4H-SiC (P6$_{3}$mc), O replacing C neighboring O replacing C (O$_\text{C}$–O$_\text{C}$), 4H polytype, charge -1, spin 1/2, on the hexagonal site of C and the hexagonal site of C, about C1 symmetry, nucleus: Si with 1 O at 1.86 Å and 3 C at 1.92 to 1.94 Å, with the most spin by DD-PBE0 on HSE06 geometries (remark: the isotropic part lacks core polarization) -> isotropic ²⁹Si hyperfine parameter A$_{iso}$ -248 MHz, ²⁹Si anisotropic hyperfine parameter b (with A∥ = a + 2b) -23.3 MHz